DFT-PBEsol predicts that PtRuCuAl3 (Pmm2) has a polycrystalline longitudinal sound velocity of 5.073 km/s, a polycrystalline shear wave velocity of 2.280 km/s and a Debye temperature (elastic) of 303.9 K.
PET-MAD-S 1.6 (machine-learned potential) predicts that Mo6SiAs (Pm-3) has a polycrystalline longitudinal sound velocity of 6.384 km/s, a polycrystalline shear wave velocity of 3.657 km/s and a Debye temperature (elastic) of 492.3 K.